Calculated properties

At the HSE06 hybrid DFT level, YRe2Ga2C (space group P4/mmm) shows a lowest optical phonon at the zone centre (negative if imaginary) of 87.74 cm⁻¹.
At the PET-MAD-S 1.6 (machine-learned potential) level, SrTiPt2Ga (space group I-4m2) shows a lowest optical phonon at the zone centre (negative if imaginary) of 100.8 cm⁻¹.
According to AM05, CaHfSb2 (space group R3m) has a lowest optical phonon at the zone centre (negative if imaginary) of 106.2 cm⁻¹.
At the GGA-PBEsol level, BeCd2ZnTe4 (space group R3m) (+1% biaxial strain in the (0001) plane) shows a lowest optical phonon at the zone centre (negative if imaginary) of 26.73 cm⁻¹.
At the DFT-LDA level, CsRbGeCl4 (space group I4mm) shows a lowest optical phonon at the zone centre (negative if imaginary) of 42.09 cm⁻¹.
According to HSE06 hybrid DFT, Ta2Ni3Ir (space group R-3m) (on the lattice of Ta2CoNi3) has a lowest optical phonon at the zone centre (negative if imaginary) of -71.93 cm⁻¹.
At the GGA-PBEsol level, NiSiO3 (space group R-3) (-2.25% uniaxial strain along [0001]) shows a lowest optical phonon at the zone centre (negative if imaginary) of 210.4 cm⁻¹.
At the r2SCAN meta-GGA level, Cu2ZnGeTe4 (space group I-4) shows a lowest optical phonon at the zone centre (negative if imaginary) of 56.46 cm⁻¹.
According to MACE-MPA-0 (machine-learned potential), SrPtSO6 (space group P312) has a lowest optical phonon at the zone centre (negative if imaginary) of 118.0 cm⁻¹.
At the PET-OMat-S (machine-learned potential) level, MoNiAl (space group Imma) shows a lowest optical phonon at the zone centre (negative if imaginary) of 111.3 cm⁻¹.
According to GGA-PBEsol, K2SbO3F (space group I4mm) has a lowest optical phonon at the zone centre (negative if imaginary) of 126.1 cm⁻¹, a mean electronic relative permittivity of 3.328, a long-wavelength refractive index (mean over directions) of 1.824 and a birefringence (extraordinary less ordinary index) of -0.192.
At the vdW-DF-C09 level, SrAg2Se2 (space group P-3m1) shows a lowest optical phonon at the zone centre (negative if imaginary) of 61.01 cm⁻¹.